First-principles data

Task: estimate the r2SCAN ΔSCF on r2SCAN+rVV10 geometries result for a surface Co atom (bonded to 9 Co, and to Si of the adsorbate; level with the adsorbate-free surface's top heavy atom; one of 3 alike) beside reacted SiH2I2 (split into SiH (on Co), H (on Co) and 2 × I (on Co)) on pristine cobalt (0001) substrate (adsorption density 1.19 nm⁻²) (remark: its lab check passed, but had no case like this; other products may be lower; about the mean of a spin-split line).
Answer: Co 2p3/2 chemical shift referenced to the substrate's own Co 2p3/2 line -0.09 eV, Co 2p3/2 CLS in the initial-state approximation, relative to the substrate peak -0.09 eV and Co 2p3/2 final-state shift vs. the substrate line 0.00 eV